First-principles data

Crystal, Space group, System, Theory, Remark, Ionization potential [eV]
Zn₃SSeTe, "P3m1, #156", "(11-20) facet, thickness t = 8.2 Å", DFT-PBE, -, 5.5
ordered In₀.₇₅Ga₀.₂₅Se, -, atomically thin sheet, DFT-PBEsol, doubtful, 6.0
BC8 Si, -, "(110) facet, H-terminated 9.4 Å slab", DFT-PBE, -, 4.5
Sb₂S₃, "C2/m, #12", "atomically thin sheet, 2 monolayers", r2SCAN+rVV10, -, 6.1
CdSnAs₂, "R-3m, #166", "(11-20) facet, thickness t = 4.0 Å", DFT-PBEsol, -, 5.1
ordered PtS₀.₅SeTe₀.₅, "P3m1, #156", "atomically thin sheet, layer number N = 1", vdW-DF-cx, doubtful, 4.8
ordered Cd₀.₅Zn₀.₅S₀.₅Se₀.₅, "Pmc2₁, #26", "(010) facet, thickness t = 14.1 Å", HSE06@PBE, -, 6.3
CsBaI3, Pnma, "(010) surface, 10.5 Å film", WC, -, 5.5
rock-salt RbBr, Fm-3m, "(110) surface, 14.5 Å film", DFT-HSE06, -, 6.2
MgCd2Te3, P3m1, "(11-20) surface, 7.0 Å film", RPBE, -, 5.3
ordered Ge₀.₇₅Si₀.₂₅, "P3m1, #156", "(11-20) facet, H-terminated 9.9 Å slab", DFT-HSE06, -, 4.9
zincblende SnC, -, "(110) facet, H-terminated 8.9 Å slab", DFT (LDA), -, 4.7